{"compound": "Co2ZrSn2", "space_group": "I4/mmm", "method": "AM05", "remark": "doubtful: it includes the strain energy of another functional's geometry", "formation energy [eV/atom]": -0.1}
{"compound": "GeSb2O6", "space_group": "#162", "method": "LDA", "remark": "doubtful: it includes the strain energy of another functional's geometry", "formation energy [eV/atom]": -1.6}